When dichlorobis(cyclopentadienyl)hafnium adsorbed on a full inhibitor layer of acetic acid (bound by AcOH + OH* → C2H3O2* + H2O; 3.4 per nm²) on amorphous SiO$_2$ with 4.1×10¹⁴ OH/cm² (1.45 nm² supercell, gas pressure 10 Pa) is calculated with transition-state theory on r2SCAN+rVV10 (remark: not checked against measurements; one patch of a glass that a learned potential made; the slab has a lower form; with estimated vibrations), the log10 θ$_{eq}$ of the intact molecule at 250 °C, neglecting reactions is -5.6.
We ran HISS on a defect pair of the H interstitial and substitutional Se in silicon (Si) (total magnetic moment 0 μB for q = +1 and 1 μB for q = 0) (remark: depends on the cell's size; this method missed its lab check) and found that its trap level E$_t$ − E$_v$ (+/0) is 1.39 eV and its donor ionization energy (+/0) is 0.03 eV.
When the reaction Al(C2H5)* + 2 F* → Al vacancy + AlF2(C2H5)(g) at a top Al atom (originally bonded to 4 F and 2 O) on a-AlOF (1.39 nm² supercell with the surface rebuilt) is calculated with RPBE//r2SCAN+rVV10 (remark: not checked against measurements; one site of one small amorphous model), the energy cost of releasing the etch product from the surface into the gas phase is 2.27 eV.
When Ti2Be17 (R-3m) (r2SCAN structure) is calculated with r2SCAN + Boltzmann transport with a constant mean free path (remark: not checked against measurements), the relative resistivity change in a transverse magnetic field (orbital effect, averaged over three axes, B times mean free path of 100 T nm) is 2.9 %, the relative resistivity change in a transverse magnetic field (orbital effect, averaged over three axes, B times mean free path of 1000 T nm) is 58 %, the orbital magnetoresistance with field parallel to current (average of three axes, B times mean free path = 100 T nm) is 1.5 % and the orbital magnetoresistance with field parallel to current (average of three axes, B times mean free path = 1000 T nm) is 27 %.